Simulation summary

| compound | space group | case | theory | mean atomic volume [Å^3/atom] |
|---|---|---|---|---|
| In$_{2}$BAs$_{3}$ | P3m1, No. 156 | +0.5% uniaxial strain along [0001] | MACE-MPA-0 (machine-learned potential) | 25 |